Calculated properties

| crystal | case | functional | remark | energy change on moving Y from the middle of the film to this layer (negative if favorable) [eV per Y] |
|---|---|---|---|---|
| free-standing rutile (P42/mnm) TiO<sub>2</sub>(110) slab with 6 cation layers | 2×1, bare, 2 Y for Ti and 1 O vacancy per cell (38 Å²), dopants in the cation layer just beneath the outermost one | PBEsol on r2SCAN+rVV10 geometries | the same calculation in r2SCAN+rVV10 missed its lab check | -0.229 |